Computed values

Within RPBE ΔSCF on r²SCAN+rVV10 geometries, a C atom (in CO; bonded to O, and to Pt of the surface) of reacted Mo(CO)6 (split into C5MoO5 (on Pt) and CO (on Pt)) on uncovered (111) face of platinum (coverage 0.94 per nm²) (remark: not checked against measurements; other products may be lower) is found to have a core-level C 1s binding-energy shift (relative to C bonded to O and Mo in gaseous hexacarbonylmolybdenum, after adding the adsorbate-free surface's work function) of -1.09 eV.
Within PBEsol ΔSCF on r²SCAN+rVV10 geometries, a C atom (in C8H11O2Si; bonded to H and 2 C; one of 5 alike) of the adsorbed product of the step O-H* + SiPh(OMe)3 → O-SiPh(OMe)2* + MeOH on a-SiO2 functionalized with OH at 4.1 groups/nm² (coverage 0.69 per nm²) (remark: not checked against measurements; one small patch, and a learned potential made the glass; the surface is metastable, as it has a lower form; the product may have lower forms) is found to have a core-level C 1s binding-energy shift (relative to C bonded to H and 2 C in gaseous SiPh(OMe)3, a mean over 2 such atoms) of -0.37 eV.
A C atom (in C5H5MgO3; bonded to H, 2 C and Mg) of the adsorbed product of the step O-Mg(C5H5)* + O3 → O-Mg(C5H5O3)* (earlier: MgCp2 binds at O-H and loses Cp as CpH) on hydroxylated (111)-oriented MgO slab with 13.1 bridged OH groups per nm² (coverage 1.09 per nm²) was studied in HSE06 ΔSCF on r²SCAN+rVV10 geometries (remark: not checked against measurements; the product may have lower forms), where its core-level C 1s binding-energy shift (relative to C bonded to H, 2 C and Mg in gaseous MgCp2) equals -3.40 eV.
A C atom (bonded to 3 H and N; one of 4 alike) of intact adsorbed SiH2(NMe2)2 on uncovered (111) face of copper (coverage 1.14 per nm²) was studied in r²SCAN ΔSCF on r²SCAN+rVV10 geometries (remark: not checked against measurements; the hole is probably overscreened in this small cell), where its core-level C 1s binding-energy shift (relative to C bonded to 3 H and N in gaseous SiH2(NMe2)2, after adding the adsorbate-free surface's work function) equals -0.44 eV and its final-state (screening) part of the C 1s shift (relative to C bonded to 3 H and N in gaseous SiH2(NMe2)2, after adding the adsorbate-free surface's work function) equals -1.76 eV.
A C atom (in C2H5Zn; bonded to 3 H and C) of the adsorbed product of the step ZnEt2 → ZnEt* + Et* on bare Pd(111) (coverage 0.95 per nm²) was studied in RPBE ΔSCF on r²SCAN+rVV10 geometries (remark: not checked against measurements; the product may have lower forms), where its core-level C 1s binding-energy shift (relative to C bonded to 3 H and C in gaseous ZnEt2, after adding the adsorbate-free surface's work function) equals -1.27 eV.
Within r²SCAN ΔSCF on r²SCAN+rVV10 geometries, a C atom (bonded to H, C and N; 2.3 Å above the adsorbate-free surface's top heavy atom) of intact adsorbed imidazole on hydroxylated anatase TiO2(001), with 4.7 terminal OH per nm² (coverage 0.78 per nm²) (remark: not checked against measurements; the real surface's full reconstruction is left out) is found to have a core-level C 1s binding-energy shift (relative to C bonded to H, C and N in gaseous imidazole, 1.37 and 1.37 Å from its heavy neighbours) of 0.27 eV, an initial-state part of the C 1s shift (relative to C bonded to H, C and N in gaseous imidazole, 1.37 and 1.37 Å from its heavy neighbours) of 1.50 eV and a final-state (screening) part of the C 1s shift (relative to C bonded to H, C and N in gaseous imidazole, 1.37 and 1.37 Å from its heavy neighbours) of -1.23 eV.
Within PBEsol ΔSCF on r²SCAN+rVV10 geometries, a C atom (bonded to 3 H and N; one of 6 alike) of intact adsorbed Al(NMe2)3 on Ru(0001), with a full layer of H in fcc hollows (coverage 0.99 per nm²) (remark: not checked against measurements; a bond of the surface opens) is found to have a core-level C 1s binding-energy shift (relative to C bonded to 3 H and N in gaseous Al(NMe2)3, after adding the adsorbate-free surface's work function) of -1.06 eV.
Within HSE06 ΔSCF on r²SCAN+rVV10 geometries, a C atom (in C9H21O3Ti; bonded to 3 H and C; one of 6 alike) of the adsorbed product of the step O-H* + Ti(OiPr)4 → O-Ti(OiPr)3* + iPrOH on amorphous HfO2 with 6.7 OH per nm² (coverage 0.84 per nm²) (remark: not checked against measurements; one small patch, and a learned potential made the glass; the product may have lower forms) is found to have a core-level C 1s binding-energy shift (relative to C bonded to 3 H and C in gaseous Ti(OiPr)4) of -0.71 eV.
A C atom (in C5H12AlO; bonded to 3 H and C) of reacted AlMe2(OiPr) (split into C5H12AlO (on Ta) and H (on Ta)) on uncovered (110) face of tantalum (coverage 0.81 per nm²) was studied in RPBE ΔSCF on r²SCAN+rVV10 geometries (remark: not checked against measurements; other products may be lower), where its core-level C 1s binding-energy shift (relative to C bonded to 3 H and C in gaseous AlMe2(OiPr), after adding the adsorbate-free surface's work function) equals -0.36 eV.
Within r²SCAN ΔSCF on r²SCAN+rVV10 geometries, a C atom (bonded to 3 H and C; 2.4 Å above the adsorbate-free surface's top heavy atom) of intact adsorbed acetylacetone (enol) on hydroxyl-covered α-Al2O3(0001) bearing 5.1 bridging and 5.1 terminal OH per nm² (coverage 0.73 per nm²) (remark: not checked against measurements; a bond of the surface opens) is found to have a core-level C 1s binding-energy shift (relative to C bonded to 3 H and C in gaseous Hacac, 1.49 Å from its heavy neighbour) of 0.71 eV, an initial-state part of the C 1s shift (relative to C bonded to 3 H and C in gaseous Hacac, 1.49 Å from its heavy neighbour) of 1.53 eV and a final-state (screening) part of the C 1s shift (relative to C bonded to 3 H and C in gaseous Hacac, 1.49 Å from its heavy neighbour) of -0.82 eV.
A C atom (bonded to 3 H and Al; C-Al 2.00 Å; one of 2 alike) of intact adsorbed AlMe3 on (10-10)-oriented AlN whose outermost Al atoms each carry one NH2 and whose outermost N atoms each carry one H (coverage 1.08 per nm²) was studied in r²SCAN ΔSCF on r²SCAN+rVV10 geometries (remark: not checked against measurements), where its core-level C 1s binding-energy shift (relative to C bonded to 3 H and Al in gaseous AlMe3) equals -2.24 eV, its initial-state part of the C 1s shift (relative to C bonded to 3 H and Al in gaseous AlMe3) equals -1.00 eV and its final-state (screening) part of the C 1s shift (relative to C bonded to 3 H and Al in gaseous AlMe3) equals -1.24 eV.
Within r²SCAN ΔSCF on r²SCAN+rVV10 geometries, a C atom (bonded to 3 H and N; C-N 1.47 Å; one of 9 alike) of intact adsorbed Ta(NMe2)5 on bare monoclinic ZrO2(-111) (coverage 0.75 per nm²) (remark: not checked against measurements; partly dissociated, with a bond stretched by over 18%) is found to have a core-level C 1s binding-energy shift (relative to C bonded to 3 H and N in gaseous Ta(NMe2)5) of -0.36 eV, an initial-state part of the C 1s shift (relative to C bonded to 3 H and N in gaseous Ta(NMe2)5) of 0.91 eV and a final-state (screening) part of the C 1s shift (relative to C bonded to 3 H and N in gaseous Ta(NMe2)5) of -1.27 eV.
A C atom (in a molecule with no bond to the surface; bonded to H, C and N; C-C 1.37 Å, C-N 1.38 Å) of intact adsorbed imidazole on Si(100)-2×1 surface saturated with H–Si–Si–OH dimers, all oriented the same way within a row (coverage 0.85 per nm²) was studied in r²SCAN ΔSCF on r²SCAN+rVV10 geometries (remark: not checked against measurements; the surface is metastable, as it has a lower form), where its core-level C 1s binding-energy shift (relative to C bonded to H, C and N in gaseous imidazole, 1.37 and 1.37 Å from its heavy neighbours) equals -0.16 eV, its initial-state part of the C 1s shift (relative to C bonded to H, C and N in gaseous imidazole, 1.37 and 1.37 Å from its heavy neighbours) equals 1.14 eV and its final-state (screening) part of the C 1s shift (relative to C bonded to H, C and N in gaseous imidazole, 1.37 and 1.37 Å from its heavy neighbours) equals -1.30 eV.
A C atom (bonded to 3 H and C; C-C 1.53 Å; one of 3 alike) of intact adsorbed Hf(NEtMe)4 on Mo(110), with half a layer of O in threefold hollows (2×1) (coverage 0.55 per nm²) was studied in r²SCAN ΔSCF on r²SCAN+rVV10 geometries (remark: not checked against measurements; at best metastable, as a reacted form is lower), where its core-level C 1s binding-energy shift (relative to C bonded to 3 H and C in gaseous Hf(NEtMe)4, after adding the adsorbate-free surface's work function) equals -0.43 eV, its initial-state part of the C 1s shift (relative to C bonded to 3 H and C in gaseous Hf(NEtMe)4, after adding the adsorbate-free surface's work function) equals 1.07 eV and its final-state (screening) part of the C 1s shift (relative to C bonded to 3 H and C in gaseous Hf(NEtMe)4, after adding the adsorbate-free surface's work function) equals -1.50 eV.
Within RPBE ΔSCF on r²SCAN+rVV10 geometries, a C atom (bonded to 3 H and Si; one of 3 alike) of intact adsorbed SiMe3(OH) on clean (010) face of orthorhombic NiSi (Pnma, shortest axis b) (coverage 0.89 per nm²) (remark: not checked against measurements; the thin slab distorts; the surface is metastable, as it has a lower form; the hole is probably overscreened in this small cell) is found to have a core-level C 1s binding-energy shift (relative to C bonded to 3 H and Si in gaseous SiMe3(OH), after adding the adsorbate-free surface's work function) of -0.52 eV.
S on C's site next to interstitial C in C (space group Fd-3m) (charge +2, atom: C with 3 C at 1.52 to 1.54 Å and 1 S at 1.71 Å, 1.7 Å from the defect) was studied in HSE06 ΔSCF on r²SCAN geometries (remark: such values missed their lab check; one k-point can split like atoms by about 0.3 eV), where its core-level C 1s binding-energy shift (relative to the perfect crystal) equals 2.27 eV.